Simulation summary

formula, symmetry, system, theory, Pd–N nearest-neighbour bond length for charge -2 [angstrom], "Δr(Pd) from the lattice site, q = -2 [angstrom]", Pd–N nearest-neighbour bond length for charge -3 [angstrom], "Δr(Pd) from the lattice site, q = -3 [angstrom]", Pd–N nearest-neighbour bond length for charge -4 [angstrom], "Δr(Pd) from the lattice site, q = -4 [angstrom]"
alpha-Si3N4, P31c, "Pd on Si's site, on the 6c site with 4 N neighbours at a mean 1.74 Å", DFT-HSE06, 2.04, 0.29, 2.02, 0.51, 2.06, 0.69